Calculated properties

formula & space group & case & theory & energy ħω of the lower of the two I modes transverse to the diffusion path (frozen lattice) [meV] & higher vibrational energy ħω of I perpendicular to the migration path (host atoms fixed) [meV] \\
\hline
copper dialuminide & No. 140 & interstitial I ($\mathrm{I_{i}}$) diffusion, migration through the Al site with I kicking out its occupant, at the energy maximum of the 3D diffusion pathway, I adjacent to 4 Cu and 5 Al, off-lattice host Al & DFT-r2SCAN & 13 & 17 \\